DFT results

## Cs2Sn4Cl5Br5 [Cm]
DFT (PBE) results
mean distance from Cs to its 10 nearest neighbours: 3.810 Å